Simulation summary

r2SCAN+rVV10, at 0 K, by one route predicts that K2MnBr5 (space group I4mm) has a spontaneous polarisation of 18.5 μC cm⁻². r2SCAN, at 0 K, by one route gives LiYMgMoO6 (space group P21) a spontaneous polarisation of 47.0 μC cm⁻². r2SCAN, at 0 K, by one route predicts that ordered Mg0.8Cd0.2Se (space group P3m1) has a spontaneous polarisation of 49.9 μC cm⁻². r2SCAN+rVV10, at 0 K, by one route predicts that NaTlS2 (space group Pna21) has a spontaneous polarisation of 45.4 μC cm⁻².